Computed values

RPBE//r²SCAN+rVV10 run on clean Si(001)-2×1 with rebonded SB steps, reaction AsH3(g) → AsH2* + H* (dissociative adsorption) at two neighbouring rebonded atoms at a step's foot (bare Si and bare Si), 4.73 nm² cell (remark: r2SCAN+rVV10 missed its lab check on barriers; a structure isn't fully relaxed; its electronic state is in doubt; the steps were kept buckled, though a level form with spins is lower in some methods) finished: barrier for the reverse reaction = 2.09 eV
rev-vdW-DF2//r²SCAN+rVV10 run on SiO2(101) surface (α-cristobalite) bearing 4.9 OH/nm² as single silanols, reaction O-Ta(NMe2)4* + H → O-Ta(NMe2)3* + HNMe2 (ligand's removal by a hydrogen atom; following O-H* + Ta(NMe2)5 → O-Ta(NMe2)4* + HNMe2; the grafted Ta is bonded to one O of the surface), 1.63 nm² cell (remark: not checked against measurements; other bonds change too) finished: energy barrier of the reverse surface reaction, from adsorbed products = 1.23 eV, overall energy barrier including desorption (largest rise from any state to a later one) = 0.76 eV